Calculated properties

clean (111) surface of copper, reaction Si(nPr)(OMe)3 → Si(nPr)(OMe)2* + OMe* (Si(nPr)(OMe)3 = trimethoxy(propyl)silane), 1.48 nm² cell, gas at 10 Pa; transition-state theory on r2SCAN+rVV10 (remark: this method missed its lab check on sticking probabilities; the product can fall back, so it assumes a further step that takes 1 s); base-10 logarithm of the per-site net rate in s⁻¹ at 150 °C, assuming no competing reactions -9.2; base-10 logarithm of the per-site net rate in s⁻¹ at 250 °C, assuming no competing reactions -10.1; base-10 logarithm of the per-site net rate in s⁻¹ at 350 °C, assuming no competing reactions -10.9; base-10 logarithm of the per-site net rate in s⁻¹ at 450 °C, assuming no competing reactions -11.5
amorphous TiO2 with 4.1 OH per nm², reaction O-H* + MoO2Cl2 → O-MoO2Cl* + HCl at a full inhibitor layer of 3-hexyne (bound by hexyne + H* → C6H11*; 2.7 per nm²), 1.46 nm² cell, gas at 10 Pa; transition-state theory on r2SCAN+rVV10 (remark: not checked against measurements; an unconfirmed saddle; one patch of a glass that a learned potential made; the separated products may be too high; with estimated vibrations); base-10 logarithm of the per-site net rate in s⁻¹ at 250 °C, assuming no competing reactions 2.2; base-10 logarithm of the per-site net rate in s⁻¹ at 400 °C, assuming no competing reactions 2.1; base-10 logarithm of the per-site net rate in s⁻¹ at 550 °C, assuming no competing reactions 2.1
amorphous WO3 with 4.1 OH/nm² (model of the native oxide on W), reaction O-H* + MoCl5 → O-MoCl4* + HCl at a full inhibitor layer of butanethiol (bound by BuSH + OH* → C4H9S* + H2O; 4.1 per nm²), less one molecule per cell,, 1.46 nm² cell, gas at 10 Pa; transition-state theory on r2SCAN+rVV10 (remark: not checked against measurements; a structure isn't fully relaxed; from a constrained structure, not a true saddle; one patch of a glass that a learned potential made; the constraint may raise the top; the true top may be higher; with estimated vibrations); base-10 logarithm of the per-site net rate in s⁻¹ at 250 °C, assuming no competing reactions -4.6; base-10 logarithm of the per-site net rate in s⁻¹ at 400 °C, assuming no competing reactions -3.6; base-10 logarithm of the per-site net rate in s⁻¹ at 550 °C, assuming no competing reactions -3.0
amorphous Al2O3 with 7.2 OH/nm², reaction C4H12NOSi* + H2O → C4H13NOSi + OH* at a full inhibitor layer of bis(dimethylamino)dimethylsilane (bound by SiMe2(NMe2)2 + H* → SiC4H12N* + C2H7N; 1.8 per nm²), 1.11 nm² cell, gas at 10 Pa; transition-state theory on r2SCAN+rVV10 (remark: this method missed its lab check on layers' densities and losses; one patch of a glass that a learned potential made; the slab has a lower form); base-10 logarithm of the per-site net rate in s⁻¹ at 150 °C, assuming no competing reactions -4.0; base-10 logarithm of the per-site net rate in s⁻¹ at 250 °C, assuming no competing reactions -2.5; base-10 logarithm of the per-site net rate in s⁻¹ at 350 °C, assuming no competing reactions -2.0; base-10 logarithm of the per-site net rate in s⁻¹ at 450 °C, assuming no competing reactions -1.6